Rb2ZrBr6 (rubidium zirconium bromide), slab model of the (111) surface, film thickness ~12 Å, plane indexed on the ordered lattice by vdW-DF3-opt1 => ionization energy 6.43 eV
K2MgGeSe4, slab model of the (100) surface, film thickness ~12 Å, plane indexed on the ordered lattice by HSE => ionization energy 6.44 eV
SnGe4Si (space group Cm, #8), (010) face, slab thickness 8.2 Å, H-passivated by HSE12s => ionization energy 4.83 eV
Hg2Zn2STe3 (space group Cm), (010) surface, 6.5 Å film by HSE12 => ionization energy 6.06 eV
MgPb2SSe2 (space group Imm2, #44), (010) face, 8.8 Å thick by rSCAN => ionization energy 4.46 eV
BaNiF6 (barium nickel fluoride) (space group R-3m, #166), (11-20) face, 11.0 Å thick by HISS+SOC => ionization energy 11.44 eV
LiSeAsS (space group Cm, #8), (010) face, 7.9 Å thick by TASK => ionization energy 5.33 eV
CaZnAsH (space group R-3m, #166), (11-20) face, 6.1 Å thick by HISS => ionization energy 4.81 eV
In2PbF4, sheet by HISS => ionization energy 5.92 eV
ScCoH3 (space group Cmcm), (100) surface, 6.9 Å film by GGA-PBEsol => ionization energy 3.50 eV
In4P3As (space group P3m1, #156), (11-20) face, 8.4 Å thick by GGA-PBEsol => ionization energy 5.32 eV
Sr2SbBr (space group I41/amd, #141), (101) face, 17.5 Å thick by GGA-PBEsol => ionization energy 2.95 eV
Ag2CdGeSe3Te (space group Cm, #8), (010) face, 16.8 Å thick by GGA-PBEsol => ionization energy 5.48 eV
LiYF4 (space group I41/a), (001) surface, 10.7 Å film by r²SCAN => ionization energy 9.20 eV
SrTe2 (strontium telluride) (space group I4/mcm, #140), (100) face, 3.5 Å thick by WC => ionization energy 4.55 eV
Ce2O2S (space group P-3m1, #164), (11-20) face, 7.8 Å thick by HSE => ionization energy 3.33 eV
Be2ZnSe3 (beryllium zinc selenide) (space group Cc, #9), (010) face, 11.3 Å thick by optB86b-vdW => ionization energy 5.90 eV
TiMn2S6, sheet by HSE => ionization energy 6.07 eV
Cd2ZnTe3 (space group Cc), (010) surface, 13.5 Å film by WC => ionization energy 5.28 eV
In4PAs3 (space group Cm, #8), (010) face, 8.5 Å thick by HSE => ionization energy 5.39 eV
wurtzite AlP (space group P63mc), (11-20) surface, 3.9 Å film by r²SCAN => ionization energy 6.21 eV
Tl2Te3 (thallium telluride) (space group C2/c, #15), (010) face, 6.5 Å thick by SG4 => ionization energy 4.37 eV
MgAg2SiSSe3 (space group Cm, #8), (010) face, 4.1 Å thick by HSE => ionization energy 6.15 eV
Y2CF2, (11-20) film, about 7 Å thick (on the ordered crystal's own axes), with Bi for the outermost Y by HSEsol => ionization energy 4.10 eV